Task: estimate the r2SCAN result for AlNi (Pm-3m) (stretched along [100] with all other stress components relaxed to a constant 2 GPa hydrostatic tension, stress and strain in excess of their hydrostatic values).
Answer: transverse strain ε_[010] under an applied tensile strain of 30% -9.5 %, transverse strain ε_[010] under an applied tensile strain of 32.5% -9.8 %, transverse strain ε_[010] under an applied tensile strain of 35% -10.1 % and transverse strain ε_[010] under an applied tensile strain of 37.5% -10.3 %

Task: estimate the r2SCAN result for BN (P63mc) (WZ, [0001] tension, other σij = 0).
Answer: transverse strain ε_[2-1-10] under an applied tensile strain of 1% 0.0 %, transverse strain ε_[2-1-10] under an applied tensile strain of 2.5% -0.1 %, transverse strain ε_[2-1-10] under an applied tensile strain of 5% -0.2 %, transverse strain ε_[2-1-10] under an applied tensile strain of 7.5% -0.4 %, transverse strain ε_[2-1-10] under an applied tensile strain of 8.8% -0.4 % and transverse strain ε_[2-1-10] under an applied tensile strain of 10% -0.5 %

Task: estimate the r2SCAN result for InAs (F-43m) (in tension along [221], other stresses relaxed).
Answer: transverse strain ε_[1-10] under an applied tensile strain of 1% -0.1 %, transverse strain ε_[1-10] under an applied tensile strain of 2.5% -0.2 %, transverse strain ε_[1-10] under an applied tensile strain of 5% -0.3 %, transverse strain ε_[1-10] under an applied tensile strain of 7.5% -0.3 %, transverse strain ε_[1-10] under an applied tensile strain of 10% -0.4 % and transverse strain ε_[1-10] under an applied tensile strain of 12.5% -0.3 %

Q: What does r2SCAN give for Ag (Fm-3m) ([100] tensile deformation with full transverse and shear relaxation) (remark: past the first instability in r2SCAN)?
A: The transverse strain perpendicular to the loading direction and to [010] at 42.5% tensile strain is -7.0 %.

Q: What does r2SCAN give for ScAl3 (Pm-3m) (L12 structure, tension along [111] at a constant pressure of 4 GPa, other stresses relaxed, stress and strain taken relative to the hydrostatic state)?
A: The transverse strain perpendicular to the loading direction and to [1-10] at 15% tensile strain is -1.5 %.

Q: What does r2SCAN give for PtAl2 (Fm-3m) (fluorite-type structure, under a constant hydrostatic pressure of 4 GPa, in tension along [100], other stresses relaxed, stress and strain counted from the hydrostatic state) (remark: past the first instability in r2SCAN)?
A: The transverse strain ε_[010] under an applied tensile strain of 55% is -13.2 %, the transverse strain ε_[010] under an applied tensile strain of 57.5% is -13.5 %, the transverse strain ε_[010] under an applied tensile strain of 60% is -13.8 % and the transverse strain ε_[010] under an applied tensile strain of 62.5% is -14.1 %.

Task: estimate the r2SCAN result for W5Si3 (I4/mcm) (W5Si3 prototype, [110] tensile loading, all other stresses zero) (remark: past the first instability in r2SCAN).
Answer: transverse strain perpendicular to the loading direction and to [001] at 12.5% tensile strain -3.4 %, transverse strain perpendicular to the loading direction and to [001] at 15% tensile strain -4.0 %, transverse strain perpendicular to the loading direction and to [001] at 17.5% tensile strain -4.6 % and transverse strain perpendicular to the loading direction and to [001] at 20% tensile strain -5.3 %

Task: estimate the PBEsol result for Co (P63/mmc) (relaxed [0001] tensile loading at a fixed hydrostatic pressure of 4 GPa, with the pressurized crystal as the stress and strain reference) (remark: past the first instability in PBEsol).
Answer: transverse strain ε_[2-1-10] under an applied tensile strain of 12.5% -2.0 %, transverse strain ε_[2-1-10] under an applied tensile strain of 15% -2.2 %, transverse strain ε_[2-1-10] under an applied tensile strain of 17.5% -2.6 %, transverse strain ε_[2-1-10] under an applied tensile strain of 20% -2.8 %, transverse strain ε_[2-1-10] under an applied tensile strain of 22.5% -3.0 % and transverse strain ε_[2-1-10] under an applied tensile strain of 25% -3.2 %

Q: What does r2SCAN give for CdS (P63mc) (WZ, [10-10] tension, other σij = 0)?
A: The transverse strain ε_[-12-10] under an applied tensile strain of 15% is -5.0 %, the transverse strain ε_[-12-10] under an applied tensile strain of 17.5% is -5.3 %, the transverse strain ε_[-12-10] under an applied tensile strain of 19.4% is -5.2 %, the transverse strain ε_[-12-10] under an applied tensile strain of 20% is -5.1 % and the transverse strain ε_[-12-10] under an applied tensile strain of 20.3% is -5.1 %.

Q: What does r2SCAN give for an ordered substitutional alloy with Sb occupying 1/8 of the As sites in GaAs (F-43m) (neutral Ga8As7Sb supercell, space group F-43m, uniaxial tension along [111], all other stress components relaxed)?
A: The transverse strain perpendicular to the loading direction and to [1-10] at 15% tensile strain is -1.4 %, the transverse strain perpendicular to the loading direction and to [1-10] at 16.2% tensile strain is -1.4 % and the transverse strain perpendicular to the loading direction and to [1-10] at 17.5% tensile strain is -1.4 %.